Computed values

crystal & space group & expt. & functional & computed energy band gap [eV] \\
\hline
gadolinium titanate pyrochlore & - & band gap = 3.5 eV (cubic pyrochlore) & HSE06 hybrid DFT & 4.42 \\
CaLa2CoO6 & P2_1/c, No. 14 & - & HSE06 hybrid DFT & 3.10 \\
LiCu2F4 & P21/m & - & r2SCAN meta-GGA & 0.35 \\
BaInAs & P4/nmm, No. 129 & - & HSE06 hybrid DFT & 0.00 \\
gadolinium cuprate & Cmce, No. 64 & Gd2CuO4 (I4/mmm): optical gap = 1.36 eV & HSE06 hybrid DFT & 2.63 \\
YNbNi2Sn2 & Pmn2_1, No. 31 & - & HSE06 hybrid DFT & 0.50 \\
ordered Rb0.5K1.5NpTe3 & C2/m, No. 12 & - & HSE06 hybrid DFT & 1.02 \\
MgHf2Ti3N6 & C2/m, No. 12 & - & HSE06 hybrid DFT & 0.00 \\
Sc2MgHfRh4 & R-3m & - & r2SCAN meta-GGA & 0.00 \\
IrSi3P2 & P1, No. 1 & - & HSE06 hybrid DFT & 1.08 \\
Ba3Sr4O7 & Immm, No. 71 & - & HSE06 hybrid DFT & 3.86 \\
Ba4GeI4 & C2/m & - & HSE06 hybrid DFT & 0.76 \\
Tl2CaThSe4 & P2/m, No. 10 & - & HSE06 hybrid DFT & 1.85 \\
NbIr5Ga4 & P4/mmm, No. 123 & - & r2SCAN meta-GGA & 0.00 \\
BaInSb & Cm, No. 8 & - & HSE06 hybrid DFT & 0.53 \\
Na2Zn(OH)4 & P21/c & - & HSE06 hybrid DFT & 5.21 \\
Na2LaScTe4 & P2/m, No. 10 & - & HSE06 hybrid DFT & 1.68 \\
Cs2LiTi3F12 & R-3m, No. 166 & - & r2SCAN+U & 2.03 \\
lanthanum sulfide bromide & P2_1/c, No. 14 & - & HSE06 hybrid DFT & 3.64 \\
La2TiPd3Sn4 & P-4m2, No. 115 & - & HSE06 hybrid DFT & 0.00 \\
KFeTaS3 & P21/m & - & r2SCAN meta-GGA & 0.00 \\
Ra2B2O5 & P-1, No. 2 & - & HSE06 hybrid DFT & 5.08 \\
Cu3CoO6 & Cmmm, No. 65 & - & HSE06 hybrid DFT & 0.16 \\
Sr3Ca4Sn3N2 & Cmmm & - & HSE06 hybrid DFT & 0.00 \\